DFT results

We ran HSEsol on an Y atom occupying a Zr lattice site neighboring a La atom occupying a Zr lattice site (Y_{Zr}–La_{Zr}) in tetragonal O4SiZr (I41/amd) (lowest-energy configuration for each charge state) (remark: the supercell may bias an open shell's anisotropy; not checked against measurements) and found that its minimum principal component of the elastic dipole tensor, charge state -1, Fermi level at the valence band maximum (positive for expansion) is 33.1 eV, its intermediate principal double-force moment of the defect (elastic dipole, positive = expansive), charge -1, Fermi level at the top of the valence band is 36.4 eV and its elastic dipole tensor, max. principal value (q = -1, E_F at VBM, > 0 for expansion) is 41.6 eV.
When Be on Si's site next to Ti on Si's site in 4H-SiC (P63mc) (in its lowest form at each charge) is calculated with hybrid DFT (HSE06) (remark: the spin is unsure; not checked against measurements), the lowest principal value of the force dipole tensor at defect charge q = 0 (positive when it dilates the crystal) is 1.6 eV, the second-largest principal component of the elastic dipole tensor for charge state 0 (positive if the defect expands the lattice) is 6.2 eV and the largest principal value of the elastic dipole tensor in charge state 0 (positive for lattice expansion) is 10.0 eV.